zinc-blende Ge0.5Si0.5, Hf substitutional on Si (Hf(Si)), ordered approximant, zero net defect charge by r2SCAN => distance between Hf and its 4 nearest Ge neighbours 2.59 Å, harmonic hafnium–germanium stretch constant for the 4 closest germanium atoms 9.1 eV/Å²